Simulation summary

- K2MgHfTe4 (P2/m, No. 10): HSE06 calculated band gap E_g 1.04 eV